DFT results

LAK on r2SCAN geometries predicts that a Zn atom (bonded to 5 O; 3.95 Å from the defect) at interstitial H (charge -1; as a hydroxyl; nearest metals Ga at 2.7 Å, In at 2.8 Å, In at 2.8 Å, Zn at 2.9 Å and In at 2.9 Å) in amorphous InGaZnO4 (remark: such values missed their lab check; a learned potential made the glass; it may ionize in a larger cell; metals trap two of the electrons, and in HSE06 such forms are almost never as stable as charge +1) has a QCC C_Q for Zn-67 of 20.6 MHz.